solid Al2O3 [R-3c], etch reaction 1/2 Al2O3(s) + 3 Hhfac(g) → Al(hfac)3(g) + 1.5 H2O(g)
functional: rev-vdW-DF2//r2SCAN+rVV10
remark: only r2SCAN+rVV10 has a lab check's verdict
overall reaction energy per atom removed: -0.56 eV

amorphous ZrF4, reaction Zr* + 4 F* + HCl(g) → Zr vacancy + ZrF3Cl(g) + HF(g) at a top Zr atom (originally bonded to 6 F), surface unit cell of 1.39 nm²
functional: HSE06-D3(BJ)//r2SCAN+rVV10
remark: r2SCAN+rVV10 missed its lab check on which materials etch; one site of one small amorphous model
overall reaction energy per atom removed: 2.88 eV

bulk LaF3 [P-3c1], etch reaction LaF3(s) + 2 HCOOH(g) → LaF(HCOO)2(g) + 2 HF(g)
functional: HSE06-D3(BJ)//r2SCAN+rVV10
remark: only r2SCAN+rVV10 has a lab check's verdict
overall reaction energy per atom removed: 4.10 eV

(100)-oriented HfF4 surface, reaction Hf* + 4 F* + 4 C2H6(g) → Hf vacancy + Hf(C2H5)4(g) + 4 HF(g) at a top Hf atom (originally bonded to 6 F), surface unit cell of 1.52 nm²
functional: HSE06-D3(BJ)//r2SCAN+rVV10
remark: r2SCAN+rVV10 missed its lab check on which materials etch
overall reaction energy per atom removed: 12.91 eV

solid NiCl2 [R-3m], etch reaction NiCl2(s) + 2 PEt3(g) → NiCl2(PEt3)2(g)
functional: rev-vdW-DF2//r2SCAN+rVV10
remark: only r2SCAN+rVV10 has a lab check's verdict; another spin state is close in energy
overall reaction energy per atom removed: -1.59 eV

α-AlF3(11-20), reaction Al* + 3 F* + HNMe2(g) → Al vacancy + AlF2(NMe2)(g) + HF(g) at a top Al atom (originally bonded to 5 F), 1.39 nm² cell
functional: ωB97M-V//r2SCAN+rVV10
remark: r2SCAN+rVV10 missed its lab check on which materials etch
overall reaction energy per atom removed: 4.92 eV

fluorinated monoclinic ZrO2(-111) surface at a F coverage of 18.0 nm⁻², reaction Zr* + 4 F* + 3 H2(g) → Zr vacancy + ZrH3F(g) + 3 HF(g) at a top Zr atom (originally bonded to already come out onto the surface, 6.4 Å from its site, and has 6 F), restructured surface, 1.33 nm² supercell
functional: HSE06-D3(BJ)//r2SCAN+rVV10
remark: r2SCAN+rVV10 missed its lab check on which materials etch; the surface has many rebuilt forms, and lower ones may exist; the surface is metastable, as it has a lower form
overall reaction energy per atom removed: 9.01 eV

fluorinated β-Ga2O3(010) with 11.6 F/nm², reaction Ga* + 3 F* + Al(CH3)3(g) → Ga vacancy + GaF2(CH3)(g) + AlF(CH3)2(g) at a top Ga atom (originally bonded to 3 F and 2 O), surface unit cell of 1.37 nm²
functional: r2SCAN+rVV10
remark: this method missed its lab check on which materials etch; the surface is metastable, as it has a lower form
overall reaction energy per atom removed: 3.36 eV

a-HfO2 surface, F surface density 6.7 nm⁻², reaction Hf* + 4 F* + 3 HNMe2(g) → Hf vacancy + HfF(NMe2)3(g) + 3 HF(g) at a top Hf atom (originally bonded to 5 F and 1 O), surface unit cell of 1.19 nm²
functional: RPBE//r2SCAN+rVV10
remark: r2SCAN+rVV10 missed its lab check on which materials etch; one patch of a glass that a learned potential made; the surface is metastable, as it has a lower form
overall reaction energy per atom removed: 5.28 eV

amorphous HfF4, reaction Hf* + 4 F* + 3 Hacac(g) → Hf vacancy + HfF(acac)3(g) + 3 HF(g) at a top Hf atom (originally bonded to 6 F), surface unit cell of 1.39 nm²
functional: r2SCAN+rVV10
remark: this method missed its lab check on which materials etch; one site of one small amorphous model
overall reaction energy per atom removed: 2.68 eV

amorphous AlOF, reaction Al* + 3 F* + 2 Ga(NMe2)3(g) → Al vacancy + AlF(NMe2)2(g) + 2 GaF(NMe2)2(g) at a top Al atom (originally bonded to 4 F and 2 O), restructured surface, 1.39 nm² supercell
functional: ωB97M-V//r2SCAN+rVV10
remark: r2SCAN+rVV10 missed its lab check on which materials etch; one site of one small amorphous model
overall reaction energy per atom removed: 5.95 eV

GaF3 (01-12) with one GaF3 unit added, reaction Ga* + 3 F* + 3 CH4(g) → Ga(CH3)3(g) + 3 HF(g) at the added Ga atom (originally bonded to 6 F), surface unit cell of 2.01 nm²
functional: ωB97M-V//r2SCAN+rVV10
remark: r2SCAN+rVV10 missed its lab check on which materials etch
overall reaction energy per atom removed: 5.61 eV

solid MgCl2 [R-3m], etch reaction MgCl2(s) + 2 NMe3(g) → MgCl2(NMe3)2(g)
functional: ωB97M-V//r2SCAN+rVV10
remark: only r2SCAN+rVV10 has a lab check's verdict
overall reaction energy per atom removed: 0.03 eV

InF3(01-12), reaction In* + 3 F* + 2 Hacac(g) → In vacancy + InF(acac)2(g) + 2 HF(g) at a top In atom (originally bonded to 6 F), 1.17 nm² cell
functional: HSE06-D3(BJ)//r2SCAN+rVV10
remark: r2SCAN+rVV10 missed its lab check on which materials etch
overall reaction energy per atom removed: 3.56 eV

solid SnF4 [I4/mmm], etch reaction SnF4(s) + HCl(g) → SnF3Cl(g) + HF(g)
functional: r2SCAN+rVV10
overall reaction energy per atom removed: 1.72 eV

fluorinated bixbyite Y2O3(111), with 3.1 F per nm², reaction Y* + 3 F* + 3 SiCl4(g) → Y vacancy + YCl3(g) + 3 SiFCl3(g) at a top Y atom (originally bonded to 3 O and 3 F), 1.94 nm² cell
functional: RPBE//r2SCAN+rVV10
remark: r2SCAN+rVV10 missed its lab check on which materials etch
overall reaction energy per atom removed: 4.98 eV